With binary-encounter-Bethe (BEB) theory on Hartree-Fock orbitals with an ωB97M-V threshold, we obtain for gaseous TiF4(PH3) (name: tetrafluoro(phosphine)titanium) (remark: not checked against measurements; Hartree-Fock's electronic state may differ from DFT's) a maximum of the total ionization cross section σ$_{ion}$(E) for electron collisions of 10.2 Å² and an E(σ$_{max}$) for electron-impact ionization of 102 eV.
Calculations on gaseous HfMeF2 (name: difluoro(methyl)hafnium) with binary-encounter-Bethe (BEB) theory on Hartree-Fock orbitals with an ωB97M-V threshold (remark: not checked against measurements; Hartree-Fock's electronic state may differ from DFT's) yield a maximum of the total ionization cross section σ$_{ion}$(E) for electron collisions of 8.77 Å² and an E(σ$_{max}$) for electron-impact ionization of 86 eV.
With binary-encounter-Bethe (BEB) theory on Hartree-Fock orbitals with an ωB97M-V threshold, we obtain for gaseous AlHEt (name: ethylhydridoaluminium) (remark: not checked against measurements) a maximum of the total ionization cross section σ$_{ion}$(E) for electron collisions of 9.78 Å² and an E(σ$_{max}$) for electron-impact ionization of 62 eV.
With binary-encounter-Bethe (BEB) theory on Hartree-Fock orbitals with an ωB97M-V threshold, we obtain for gaseous LaCl2I (name: dichloroiodolanthanum) (remark: not checked against measurements; Hartree-Fock's electronic state may differ from DFT's) a maximum of the total ionization cross section σ$_{ion}$(E) for electron collisions of 16.3 Å² and an E(σ$_{max}$) for electron-impact ionization of 62 eV.
Calculations on gaseous LaBr3 (name: lanthanum tribromide) with binary-encounter-Bethe (BEB) theory on Hartree-Fock orbitals with an ωB97M-V threshold (remark: not checked against measurements; Hartree-Fock's electronic state may differ from DFT's) yield a maximum of the total ionization cross section σ$_{ion}$(E) for electron collisions of 17.2 Å² and an E(σ$_{max}$) for electron-impact ionization of 61 eV.
Calculations on gaseous WI5 (name: tungsten pentaiodide) with binary-encounter-Bethe (BEB) theory on Hartree-Fock orbitals with an ωB97M-V threshold (remark: not checked against measurements; its ionization threshold is unsure; Hartree-Fock's electronic state may differ from DFT's) yield a maximum of the total ionization cross section σ$_{ion}$(E) for electron collisions of 29.6 Å² and an E(σ$_{max}$) for electron-impact ionization of 55 eV.
Calculations on gaseous ZnCl2(PMe3) (name: dichloro(trimethylphosphine)zinc) with binary-encounter-Bethe (BEB) theory on Hartree-Fock orbitals with an ωB97M-V threshold (remark: not checked against measurements) yield a maximum of the total ionization cross section σ$_{ion}$(E) for electron collisions of 20.4 Å² and an E(σ$_{max}$) for electron-impact ionization of 74 eV.
Calculations on gaseous GeH3(iBu) (name: isobutylgermane) with binary-encounter-Bethe (BEB) theory on Hartree-Fock orbitals with an ωB97M-V threshold (remark: not checked against measurements) yield a maximum of the total ionization cross section σ$_{ion}$(E) for electron collisions of 15.1 Å² and an E(σ$_{max}$) for electron-impact ionization of 70 eV.
Calculations on gaseous Ti(OtBu)2 (name: bis(tert-butoxo)titanium) with binary-encounter-Bethe (BEB) theory on Hartree-Fock orbitals with an ωB97M-V threshold (remark: not checked against measurements; Hartree-Fock's electronic state may differ from DFT's) yield a maximum of the total ionization cross section σ$_{ion}$(E) for electron collisions of 27.4 Å² and an E(σ$_{max}$) for electron-impact ionization of 79 eV.
Calculations on gaseous WO (name: tungsten monoxide) with binary-encounter-Bethe (BEB) theory on Hartree-Fock orbitals with an ωB97M-V threshold (remark: not checked against measurements; Hartree-Fock's electronic state may differ from DFT's; a ground state's spin is unsure) yield a maximum of the total ionization cross section σ$_{ion}$(E) for electron collisions of 6.37 Å² and an E(σ$_{max}$) for electron-impact ionization of 69 eV.
Calculations on gaseous MoOCl(OiPr) (name: chloro(isopropoxo)oxomolybdenum) with binary-encounter-Bethe (BEB) theory on Hartree-Fock orbitals with an ωB97M-V threshold (remark: not checked against measurements; Hartree-Fock's electronic state may differ from DFT's) yield a maximum of the total ionization cross section σ$_{ion}$(E) for electron collisions of 17.1 Å² and an E(σ$_{max}$) for electron-impact ionization of 82 eV.
With binary-encounter-Bethe (BEB) theory on Hartree-Fock orbitals with an ωB97M-V threshold, we obtain for gaseous SeHMe (name: hydrido(methyl)selenium) (remark: not checked against measurements) a maximum of the total ionization cross section σ$_{ion}$(E) for electron collisions of 7.75 Å² and an E(σ$_{max}$) for electron-impact ionization of 62 eV.